Calculations on the V$_{Te}$ defect in CdZnTe$_2$ (R3m) (3a position (0, 0, 0.62), optimal growth conditions for forming this defect) with r2SCAN+rVV10 with HSE06 band edges yield a formation energy E$_f$ of the defect with charge +2 for a Fermi level at the top of the valence band of 0.51 eV, a formation energy E$_f$ of the defect with charge 0 for a Fermi level at the top of the valence band of 1.14 eV, a formation energy E$_f$ of the defect with charge -1 for a Fermi level at the top of the valence band of 2.82 eV, a formation energy E$_f$ of the defect with charge -2 for a Fermi level at the top of the valence band of 4.19 eV and a formation energy E$_f$ of the defect with charge -3 for a Fermi level at the top of the valence band of 6.79 eV.

Calculations on the H$_{i}$ defect in CuZn$_2$AlS$_4$ (I$\bar{4}$2m) (at the allowed chemical potentials that minimize its formation energy) with r2SCAN with HSE06 band edges yield a formation energy E$_f$ of the defect with charge +1 for a Fermi level at the top of the valence band of 0.57 eV, a formation energy E$_f$ of the defect with charge 0 for a Fermi level at the top of the valence band of 2.41 eV and a formation energy E$_f$ of the defect with charge -1 for a Fermi level at the top of the valence band of 3.91 eV.

With r2SCAN+rVV10 with HSE06 band edges, we obtain for Sn vacancy in MgZnSn2As4 (I-4) (site 2d at 0 0.5 0.75, in the growth that favours it most) a formation energy E$_f$ of the defect with charge +2 for a Fermi level at the top of the valence band of 1.79 eV, a formation energy E$_f$ of the defect with charge 0 for a Fermi level at the top of the valence band of 1.76 eV, a formation energy E$_f$ of the defect with charge -1 for a Fermi level at the top of the valence band of 3.14 eV and a formation energy E$_f$ of the defect with charge -2 for a Fermi level at the top of the valence band of 4.44 eV.

With r2SCAN with HSE06 band edges, we obtain for the N$_{i}$ defect in Ba$_3$P$_6$O$_6$N$_8$ (P$\bar{3}$) (chemical potential limit: equilibrium with host decomposition phases) (remark: further charges may be stable) a formation energy E$_f$ of the defect with charge -3 for a Fermi level at the top of the valence band of 11.51 eV.